Calculated properties

r2SCAN run on AcAlIO6 (space group #149) finished: real part ε_1 of the complex permittivity for 633 nm light = 4.7, imaginary dielectric function ε_2(633 nm) = 0.00
r2SCAN+rVV10 run on RbPbMgCl6 (space group #163) finished: number of electrons in occupied 4p states per Rb atom = 6.0, occupied Rb 4p band centre relative to the VBM = -9.28 eV, number of electrons in occupied 6s states per Pb atom = 1.7, occupied Pb 6s band centre relative to the VBM = -6.71 eV, number of electrons in occupied 6p states per Pb atom = 1.4, number of electrons in occupied 3p states per Cl atom = 5.6
r2SCAN+U shifted to the HSE06 gap run on NaMnGe2O6 (space group C2/c) finished: n_∞ = 1.85, high-frequency relative permittivity = 3.43, RI at 589 nm = 1.90, Δn (long-wavelength limit) = 0.143, birefringence at 589 nm = 0.162, photon energy hν at the 1 per micron onset of direct absorption = 2.93 eV
HSE06 run on HfCrFeAl (space group F-43m) finished: computed direct band gap = 1.67 eV, computed E_g (with SOC) = 1.21 eV
r2SCAN run on Ti2Pd5Pt5 (space group #12) finished: electric field gradient V_zz at Ti = 1.38 ×10²¹ V/m², titanium electric field gradient (EFG) asymmetry parameter = 0.13, absolute value of the nuclear quadrupole coupling constant of titanium = 8.22 MHz, highest zero-field quadrupole resonance frequency of the Ti nuclei = 1.76 MHz
r2SCAN run on Y3Pt2AuIn3 (space group #189) finished: electric field gradient V_zz at Y = 4.91 ×10²¹ V/m², yttrium electric field gradient (EFG) asymmetry parameter = 0.19, electric field gradient V_zz at In = -10.6 ×10²¹ V/m², indium electric field gradient (EFG) asymmetry parameter = 0.53, absolute value of the nuclear quadrupole coupling constant of indium = 198 MHz, highest zero-field quadrupole resonance frequency of the In nuclei = 32.3 MHz
r2SCAN+rVV10 run on MgPb2As2 (space group #36) finished: energy spacing of the two uppermost valence bands = 0.28 eV
r2SCAN run on CaCo2Ga3 (space group #63) finished: average atomic basin volume of calcium from Bader analysis = 14.5 Å³, average atomic basin volume of cobalt from Bader analysis = 14.9 Å³, average atomic basin volume of gallium from Bader analysis = 18.0 Å³
r2SCAN run on Ba3LaTa2O9 (space group #164) finished: reflectance at 450 nm = 10 %, reflectance at 550 nm = 7 %, reflectance at 633 nm = 4 %, reflectance at 650 nm = 4 %
r2SCAN run on ZrNb3Zn8 (space group P3m1) finished: plasma frequency ω_p = 1.75 eV, √⟨v_F²⟩ = 1.90 ×10⁵ m/s, λ × ρ_0 = 36.0 ×10⁻¹⁶ Ω m², lowest Drude plasma frequency = 1.28 eV, highest plasma frequency ω_p in any direction = 1.94 eV, resistivity–mean free path product along the best axis = 30.4 ×10⁻¹⁶ Ω m²
r2SCAN run on La2PuS3 (space group #164) finished: N(E_F) including spin-orbit coupling = 0.57 per eV per atom
r2SCAN run on La2Co2GaC (space group #71) finished: logarithmic derivative of the magnetic moment with respect to volume = 5.18, modulus of hydrostatic compression = 85.3 GPa
r2SCAN run on Sc2AlN (space group P63/mmc) finished: bulk modulus B_0 = 113 GPa
r2SCAN + spin-orbit coupling run on YBO2Te (space group #36) finished: magnitude of the valence-band spin splitting = 0.00 meV, valence-band spin-splitting coefficient α = 0.09 eV Å, conduction-band spin splitting Δ_c = 0.00 meV
r2SCAN run on Ti2TaRh5 (space group #55) finished: Ti 3d partial density of states at the Fermi level per eV per Ti atom = 0.30, Ta 5d partial density of states at the Fermi level per eV per Ta atom = 0.35, Rh 4d partial density of states at the Fermi level per eV per Rh atom = 0.24
HSE06 run on CsSiH5 (space group #74) finished: computed direct band gap = 3.35 eV, computed E_g (with SOC) = 3.12 eV
r2SCAN run on cubic double perovskite Sr2AlSbO6 finished: highest zero-field quadrupole resonance frequency of the O nuclei = 1.73 MHz
r2SCAN run on MgAu4Zn2Al (space group #166) finished: unscreened Drude plasma energy = 8.53 eV, minimum Drude plasma frequency over polarization directions = 8.17 eV, lowest plasmon frequency = 15.16 eV, negative of the ratio of the real to the imaginary part of the permittivity at 633 nm = 0.73, solar absorptivity of the opaque material = 20 %, T_vis of a 10 nm film = 16 %
r2SCAN run on Ti2PtC (space group #166) finished: electric field gradient V_zz at Ti = 0.16 ×10²¹ V/m², titanium electric field gradient (EFG) asymmetry parameter = 0.00, absolute value of the nuclear quadrupole coupling constant of titanium = 0.949 MHz, highest zero-field quadrupole resonance frequency of the Ti nuclei = 0.203 MHz, electric field gradient V_zz at C = 0.11 ×10²¹ V/m², carbon electric field gradient (EFG) asymmetry parameter = 0.00
r2SCAN run on CaCoRuAs2 (space group I-4m2) finished: interband part of Im ε(ω) at a photon energy of 0.5 eV = 21, interband part of Im ε(ω) at a photon energy of 0.75 eV = 27, interband part of Im ε(ω) at a photon energy of 1 eV = 27, interband part of Im ε(ω) at a photon energy of 1.25 eV = 21, interband part of Im ε(ω) at a photon energy of 1.5 eV = 21, interband part of Im ε(ω) at a photon energy of 2 eV = 18
r2SCAN+rVV10 run on SrYAgTe2Se (space group #63) finished: elastic modulus c11 = 86.8 GPa, elastic modulus c12 = 31.5 GPa, elastic modulus c13 = 27.2 GPa, elastic modulus c22 = 74.9 GPa, elastic modulus c23 = 29.3 GPa, elastic modulus c33 = 87.8 GPa
HSE06 run on KSr2UO5 (space group #71) finished: computed bandgap = 3.61 eV
r2SCAN run on BaSrNi4Si2 (space group P-6m2) finished: bulk modulus B_0 = 84 GPa
r2SCAN run on TiPdZn (space group #107) finished: absolute value of the nuclear quadrupole coupling constant of palladium = 8.76 MHz, highest zero-field quadrupole resonance frequency of the Pd nuclei = 2.63 MHz, electric field gradient V_zz at Zn = -1.21 ×10²¹ V/m², zinc electric field gradient (EFG) asymmetry parameter = 0.00, absolute value of the nuclear quadrupole coupling constant of zinc = 3.56 MHz, highest zero-field quadrupole resonance frequency of the Zn nuclei = 1.07 MHz
r2SCAN run on GdRhO3 (space group Pnma) finished: electron effective mass along a = 1.8 m0, electron effective mass along the c axis = 1.9 m0
r2SCAN run on Ca3Ir3Ge8 (space group #12) finished: number of electrons in occupied 5d states per Ir atom = 8.2, E_F-referenced center of mass of the occupied Ir 5d partial DOS = -2.98 eV, number of electrons in occupied 4s states per Ge atom = 1.5, E_F-referenced center of mass of the occupied Ge 4s partial DOS = -8.74 eV, number of electrons in occupied 4p states per Ge atom = 2.9, E_F-referenced center of mass of the occupied Ge 4p partial DOS = -3.75 eV
r2SCAN run on Zr6FeAl2 (space group #189) finished: elastic modulus c11 = 179 GPa, elastic modulus c12 = 73.2 GPa, elastic modulus c13 = 63.6 GPa, elastic modulus c33 = 160 GPa, elastic modulus c44 = 50.3 GPa
r2SCAN run on Ba3Ir2NbO9 (space group #194) finished: d_NN(Nb–O) = 1.99 Å, d_NN(Ir–O) = 2.04 Å, d_NN(Ba–O) = 2.83 Å
r2SCAN run on Y4Mg3Ir2 (space group #10) finished: mean net atomic charge of Y from Bader analysis = 1.34 e, mean net atomic charge of Mg from Bader analysis = 0.12 e, mean net atomic charge of Ir from Bader analysis = -2.86 e
r2SCAN+rVV10 shifted to the HSE06 gap run on NbS2BrCl (space group #2) finished: n_∞ = 2.44, high-frequency relative permittivity = 5.97, RI at 589 nm = 2.60, Δn (long-wavelength limit) = 0.218, birefringence at 589 nm = 0.312, photon energy hν at the 1 per micron onset of direct absorption = 2.67 eV
r2SCAN+rVV10 run on Na2LiBi (space group P63/mmc) finished: d_NN(Li–Bi) = 2.92 Å, nearest-neighbour spacing d(Na–Na) = 3.18 Å
r2SCAN+rVV10 run on C11H10Br2N4 (space group #15) finished: electron effective mass m_e* along the b direction = 3.9 m0, m_e* (10° from [100]) = 7.9 m0, effective electron mass at 10° to the ab-plane normal = 26 m0